DFT results

At the r2SCAN molecular dynamics level, the recoil ejection of F from the surface of initially bare Si(100), with buckled dimers (p(2×2)), then modified (added HF: 0.8 per nm²) (kick along the outward normal to the F atom, which has 1 F-Si bond to the surface and is outermost, 1.18 nm² cell at 0 K) (remark: this method missed its lab check on differences between elements' cohesive energies) shows a threshold recoil energy of 6.72 eV and a ratio of the threshold recoil energy to the frozen-atom removal energy of 1.16.